DFT results

| compound | space group | system | method | remark | result |
|---|---|---|---|---|---|
| ScInN₂ | P4/mmm | +1% axial strain in the [110] direction | PBEsol | - | energy relative to the unstrained structure 0.902 meV atom⁻¹; uniaxial normal stress (compression negative) 2.543 GPa |
| ZrSnSSe3 | - | sheet, +2.4% uniaxial strain along a shortest lattice vector | PBE | - | energy relative to the unstrained structure 3.710 meV atom⁻¹; uniaxial stress (tension positive) 0.969 N/m |
| Cd₇S₃Se₂Te₂ | Imm2 | (010)-plane biaxial strain: -0.5% | Stillinger-Weber (force field) | - | energy relative to the unstrained structure 0.456 meV atom⁻¹; average in-plane stress (σxx + σyy)/2 (tensile > 0) -0.523 GPa |
| Fe₂Co₃Ni₂ | I4mm | +3.6% axial strain in the [110] direction | MEAM (force field) | - | energy relative to the unstrained structure 6.090 meV atom⁻¹; uniaxial normal stress (compression negative) 4.958 GPa |
| SnGe₇ | Pmm2 | (001)-plane biaxial strain: -0.8% | PET-OMat-S (machine-learned potential) | - | energy relative to the unstrained structure 1.337 meV atom⁻¹; average in-plane stress (σxx + σyy)/2 (tensile > 0) -1.015 GPa |
| SiC₇ | P4̄3m | (001)-plane biaxial strain: +0.8% | PBEsol | - | energy relative to the unstrained structure 2.028 meV atom⁻¹; average in-plane stress (σxx + σyy)/2 (tensile > 0) 6.347 GPa |
| AgI | Fm-3m | +1.6% biaxial strain in the (001) plane | PET-OMAD-S+D3(BJ) (machine-learned potential) | - | energy relative to the unstrained structure 3.867 meV atom⁻¹; average in-plane stress (σxx + σyy)/2 (tensile > 0) 1.454 GPa |
| MgCuP | Pnma | under +1.5% shear between [100] and [001] | PBEsol | - | energy relative to the unstrained structure 0.595 meV atom⁻¹; shear stress 0.883 GPa |
| ZrTiO₄ | Pmma | (001)-plane biaxial strain: -1.5% | PET-MAD-S 1.6 (machine-learned potential) | - | energy relative to the unstrained structure 4.688 meV atom⁻¹; average in-plane stress (σxx + σyy)/2 (tensile > 0) -3.877 GPa |
| In₂Ga₂AlN₅ | C222₁ | -1% axial strain in the [010] direction | PBE | - | energy relative to the unstrained structure 0.544 meV atom⁻¹; uniaxial normal stress (compression negative) -1.256 GPa |
| TiHf | Pmm2 | -1% axial strain in the [100] direction | PET-OMat-S (machine-learned potential) | - | energy relative to the unstrained structure 0.993 meV atom⁻¹; uniaxial normal stress (compression negative) -1.611 GPa |
| tetragonal BaTiO₃ | - | (110)-plane biaxial strain: -1% | rigid-ion Morse (force field) | doubtful | energy relative to the unstrained structure 2.842 meV atom⁻¹; average in-plane stress (σxx + σyy)/2 (tensile > 0) -3.602 GPa |